DFT results

| crystal | space group | functional | density [g/cm³] | mean distance to the nearest neighbour [Å] | lattice constant a [Å] | lattice constant c [Å] | mean distance from the Zn site to its 4 nearest neighbours [Å] |
|---|---|---|---|---|---|---|---|
| ordered Cd0.5Zn0.5Se0.5Te0.5 | P3m1 | PBEsol | 5.682 | 2.588 | 4.264 | 7.133 | 2.571 |